DFT results

When the reaction Mo((CH3)3CN)(N(CH3)2)* → Mo((CH3)3CN)* + N(CH3)2* on Mo(110) is calculated with rev-vdW-DF2 (remark: this method puts whole depositions too far uphill; a bond is so stretched that an adsorbate may be little more than its pieces; a ligand is bound by another atom than usual), the reaction energy at infinite separation of the adsorbed species is -0.11 eV. We ran r2SCAN on an O atom (bonded to 1 In, 1 Ga and 2 Zn; 2.85 Å from the defect) at an O vacancy (charge 0; the missing O was bonded to 1 In, 1 Ga and 2 Zn; nearest metals Zn at 1.7 Å, Ga at 1.8 Å, Zn at 2.3 Å, In at 2.4 Å and Zn at 2.9 Å) in amorphous InGaZnO4 (cooled at 3 K/ps) (remark: not checked against measurements; a learned potential made the glass; with the core hole its sign may differ) and found that its initial-state O 1s core-level binding energy shift relative to the O average in the defect-free film is 0.13 eV and its initial-state ΔBE(O 1s) vs. the same atom without the defect is 0.01 eV. When Sr on the Zr site in tetragonal O2Zr is calculated with r²SCAN with HSE06 band edges (remark: the host's gap may be too narrow; the carriers probably lie mostly on the host's atoms), the (0/2-) thermodynamic transition level above the valence band edge is 1.46 eV and the (0/2-) thermodynamic transition level below the conduction band edge is 4.25 eV. We ran r²SCAN+rVV10//rev-vdW-DF2 on the reaction HCl* → Cl* + H* on Mo/Si-terminated tetragonal MoSi2(110) (remark: not checked against measurements) and found that its reaction energy at infinite separation of the adsorbed species is -1.17 eV. When a 4-layer stack of H-MoTe2 in AbA CaC AbA BcB stacking (atomic planes listed from the bottom, A/B/C for anions and a/b/c for cations) is calculated with r²SCAN+rVV10 (remark: not checked against measurements), the layer 1 character of the conduction-band minimum (bottom layer = 1) is 16 %, the layer 2 character of the conduction-band minimum (bottom layer = 1) is 48 %, the layer 3 character of the conduction-band minimum (bottom layer = 1) is 29 % and the layer 4 character of the conduction-band minimum (bottom layer = 1) is 7 %. When Pca2₁ HfO2 with In on 6.25% and Ta on 6.25% of the cation sites (0 GPa, one Hf28In2Ta2O64 quasirandom supercell, spatially uniform +P to −P switching, tetragonal pathway) is calculated with r2SCAN (remark: the same calculation in r2SCAN+rVV10 missed its lab check; real films switch at far lower fields), the E_c,int from the path's maximum slope, forward direction is 17.2 MV/cm and the intrinsic coercive field for backward switching, from the steepest slope of the energy path is 17.4 MV/cm. When the reaction Ta((CH3)3CN)(N(CH3)2)2(NH2)* + H* → Ta((CH3)3CN)(N(CH3)2)(NH2)* + HN(CH3)2* on N-terminated ε-TaN(10-11) is calculated with rev-vdW-DF2 (remark: this method missed its lab check; a lower minimum lies just before the saddle), the E_a relative to separately adsorbed reactants is 1.56 eV. When hydrolytic Si–O bond scission in water for the SiH2(OH)–OSiH3 cluster model of hydrogen silsesquioxane (HSQ) (3 additional explicit water molecules, pure water, associative pathway, not the lowest one found) is calculated with PBE0-D3(BJ)/SMD//B3LYP-D4 (remark: this method missed its lab check; the vibrations don't confirm a saddle), the Gibbs free energy barrier at 25 °C (largest rise from the reactants or any preceding minimum) is 77.4 kJ/mol. When a perovskite cell of 4 SrTiO3 units with co-substitution of 1 Sr by La and 1 Ti by Al (lowest arrangement found, (111) film at -2% biaxial strain, space group P1, pseudocubic axes a ≤ b ≤ c, single domain at 0 K and fixed strain) is calculated with LDA (remark: the same calculation in r2SCAN+rVV10 missed its lab check; for one orientation of the dopants; the cell is polar, so this may be a frozen ferroelectric's response; omits the quantum motion that keeps real SrTiO3 non-polar), the mean static relative permittivity is 60.5, the out-of-plane static dielectric constant is 63.8, the total (electronic + ionic) dielectric constant along a is 55.7, the static dielectric constant along b is 83.1 and the static dielectric tensor component ε_cc is 42.8. We ran RPBE + dilute-defect thermodynamics with r²SCAN vibrations on Mo_Si antisite paired with an Si interstitial in Mo5Si3 (space group I4/mcm) (energetically most favorable configuration among those sampled) (remark: not checked against measurements) and found that its log10 c_eq (per lattice site) at 400 °C, stoichiometric composition is -35.0, its log10 of the equilibrium defect concentration per lattice site at 400 °C with 0.2 at.% excess Mo is -33.0 and its log10 of the equilibrium defect concentration per lattice site at 400 °C with 0.2 at.% excess Si is -37.4. We ran HSE06 on r²SCAN+rVV10 geometries on polar o-Hf0.5Zr0.5O2 with 6.25% of the cations replaced by Ce (in-plane cell vectors of the polar phase's (111) plane scaled by +1% biaxial strain, own orientation of lowest energy, one special quasi-random Hf15Zr15Ce2O64 cell) (remark: not checked against measurements) and found that its top of the occupied states relative to that of the polar orthorhombic Pca2_1 film, anion-aligned is 0.00 eV and its lowest unoccupied level relative to that of the polar Pca21 film, aligned at the anions is 0.00 eV. We ran PBE0-D3(BJ) on the gas-phase reaction SnHEt3 → SnHEt2 + Et and found that its reactant Sn-C distance to the leaving group is 2.159 Å, its total WMBO to the leaving ligand is 0.87, its inverse compliance constant of the breaking bond is 203 N/m, its atoms-in-molecules (AIM) charge on the leaving ligand in the reactant is -0.38 e and its electronic dissociation energy to frozen fragments is 308 kJ/mol. We ran PBEsol on a random distribution of interstitial oxygen in Ru (space group P6_3/mmc) (c = 6.2/100 per lattice site) and found that its typical nearest-neighbour O–O separation is 3.40 Å, its typical separation of O from its nearest Ru neighbour is 1.90 Å and its typical nearest-neighbour Ru–Ru separation is 2.55 Å. We ran scalar-relativistic r²SCAN on an isolated pair of neutral Br and Cd atoms (lowest electronic state found) and found that its highest occupied one-electron energy level at an internuclear separation of 0.7 Å is -2.31 eV, its highest occupied one-electron energy level at an internuclear separation of 0.8 Å is -2.24 eV, its highest occupied one-electron energy level at an internuclear separation of 0.9 Å is -2.49 eV, its highest occupied one-electron energy level at an internuclear separation of 1 Å is -2.85 eV, its highest occupied one-electron energy level at an internuclear separation of 1.1 Å is -3.20 eV and its highest occupied one-electron energy level at an internuclear separation of 1.2 Å is -3.52 eV. When Ru_2/β-Si3N4(10-10), NH2 density 4.5 nm⁻², NH density 4.5 nm⁻² (most stable structure located, not reacted with the substrate) is calculated with r²SCAN+rVV10 (remark: this method missed its lab check; may include a change of the surface itself; rests on an intact structure that is metastable against reacting with the surface), the cluster binding energy per atom vs. separated adatoms on the surface (positive = bound) is 1.11 eV and the binding energy of one atom to the rest of the adsorbed cluster, relative to an isolated adatom (positive if bound) is 2.22 eV. We ran PBEsol on a random distribution of interstitial carbon in Rh (space group Fm-3m) (c = 12.0/100 per lattice site) and found that its N(E_F) is 1.4 states/(eV atom).